Ti(CH3C(CH2)CH3)F3 adsorbed on Al-terminated γ-TiAl(110) was studied in rev-vdW-DF2, where its longest Ti-F bond length in the adsorbate equals 2.06 Å.
TiF4 adsorbed on Si-terminated C54-TiSi2(111) precovered with 8.8 Si per nm² (1.36 nm² cell) was studied in rev-vdW-DF2, where its longest Ti-F bond length in the adsorbate equals 1.78 Å.